the gas-phase abstraction Ru(acac)2(CO)2 + CH3 → Ru(CH3C(O)CHC(CH2)O)(acac)(CO)2 + CH4, acac: acetylacetonate by ωB97X-D3(BJ) => activation entropy at 298 K and 1 bar (from separated reactants, doublet path) -141.3 J/(mol K), zero-point contribution to the activation enthalpy (from separated reactants, doublet path) -1.7 kJ/mol